Crystal & Space group & System & Functional & Surface energy per unit area [J/m²] & lab value \\
\hline
(114) scheelite-type WSrO$_{4}$ surface & - & - & r2SCAN meta-GGA & 0.66 & - \\
(10$\bar{1}$1) trigonal lead manganese oxide PbMn$_{2}$O$_{6}$ surface & P$\bar{3}$1m & - & r²SCAN+U & 1.16 & - \\
(213) tetragonal Ni-Rh compound NiRh$_{3}$ surface & I4/mmm & - & r2SCAN meta-GGA & 2.43 & - \\
(001) orthorhombic sodium nickel selenide Na$_{2}$NiSe$_{2}$ surface & Cmc2$_{1}$ & nonmagnetic calculation & r2SCAN meta-GGA & 0.27 & - \\
(010) orthorhombic lanthanum thorium nitride LaTh$_{3}$N$_{4}$ surface & Cmmm & - & r²SCAN+rVV10 & 1.33 & - \\
(40$\bar{1}$) monoclinic hafnium vanadium oxide HfVO$_{4}$ surface & C2/m & - & r2SCAN meta-GGA & 1.01 & - \\
(31$\bar{2}$) monoclinic Co-Pt compound Co$_{8}$Pt$_{3}$ surface & C2/m & - & r2SCAN meta-GGA & 1.93 & - \\
liberite (BeLi$_{2}$SiO$_{4}$) & - & (010) facet & r²SCAN+rVV10 & 1.00 & - \\
(010) enargite-type Cu$_{3}$PSe$_{4}$ surface & - & - & r2SCAN meta-GGA & 0.23 & - \\
(112) tetragonal Mn-Fe-Pd compound MnFePd$_{6}$ surface & P4/mmm & - & r2SCAN meta-GGA & 1.60 & - \\
(210) tetragonal Nd-Ni-Al compound Nd$_{3}$Ni$_{2}$Al$_{5}$ surface & P4/mbm & nonmagnetic calculation & r²SCAN+rVV10 & 1.52 & - \\
Zr5Al3N & P63/mcm & (11-21) surface & DFT-LDA & 2.08 & - \\
(111) orthorhombic vanadium cobalt boride VCoB$_{3}$ surface & Cmcm & nonmagnetic calculation & r2SCAN meta-GGA & 2.64 & - \\
ceria (CeO$_{2}$) & Fm$\bar{3}$m & (331) facet & r2SCAN meta-GGA & 1.09 & CeO2 (Fm-3m): mean surface energy = 0.86 J/m² (surface enthalpy, hydrated surface, averaged over facets, calorimetry on nanoparticles) \\
(101) monoclinic magnesium cadmium selenide Mg$_{2}$CdSe$_{3}$ surface & Cc & - & r2SCAN meta-GGA & 0.48 & - \\
(01$\bar{1}$8) rhombohedral Y-Cd-In compound Y$_{4}$Cd$_{3}$In surface & R$\bar{3}$m & - & r2SCAN meta-GGA & 1.06 & - \\
(102) tetragonal calcium gallium tin nitride CaGa$_{2}$SnN$_{4}$ surface & I$\bar{4}$2m & - & r2SCAN meta-GGA & 1.37 & - \\
(111) CuAl2-type NiTa$_{2}$ surface & - & nonmagnetic calculation & r2SCAN meta-GGA & 2.95 & - \\
(213) tetragonal manganese aluminum silicide Mn$_{2}$AlSi surface & I4/mmm & - & r2SCAN meta-GGA & 1.67 & - \\
(100) monoclinic rubidium lutetium copper sulfide Rb$_{2}$Lu$_{4}$Cu$_{4}$S$_{9}$ surface & C2/m & - & r2SCAN meta-GGA & 0.54 & - \\
(001) tetragonal titanium molybdenum nitride Ti$_{4}$MoN$_{4}$ surface & I4/m & - & r2SCAN meta-GGA & 1.76 & - \\
(001) tetragonal Ho$_{2}$O$_{2}$Te surface & I4/mmm & - & r2SCAN meta-GGA & 0.72 & - \\
(111) monoclinic lithium silver fluoride Li$_{2}$AgF$_{4}$ surface & C2/c & - & r2SCAN meta-GGA & 0.46 & - \\
(20$\bar{2}$1) hexagonal Mn-Pt compound Mn$_{3}$Pt surface & P6$_{3}$/mmc & - & r2SCAN meta-GGA & 1.61 & - \\
(211) tetragonal potassium mercury tin selenide K$_{2}$HgSnSe$_{4}$ surface & I$\bar{4}$2m & - & r2SCAN meta-GGA & 0.34 & - \\
(111) tetragonal Pd-Pt-Cd compound Pd$_{15}$PtCd$_{4}$ surface & P4/mmm & - & r2SCAN meta-GGA & 1.56 & - \\
(041) orthorhombic Gd-Ga-Sn compound GdGaSn$_{2}$ surface & Cmcm & - & r2SCAN meta-GGA & 0.70 & - \\
(33$\bar{1}$) monoclinic magnesium zinc telluride MgZn$_{2}$Te$_{3}$ surface & Cc & - & r²SCAN+rVV10 & 0.44 & - \\
Li2CaGeSe4 & I-42m & (310) surface & r2SCAN meta-GGA & 0.44 & - \\
(0001) rhombohedral sodium calcium chloride NaCaCl$_{3}$ surface & R$\bar{3}$ & - & r2SCAN meta-GGA & 0.18 & - \\
(201) orthorhombic rubidium sodium lead oxide RbNaPbO$_{3}$ surface & Cmcm & - & r2SCAN meta-GGA & 0.55 & - \\
(100) beta-NaFeO2-type MgSiN$_{2}$ surface & - & - & r²SCAN+rVV10 & 2.28 & - \\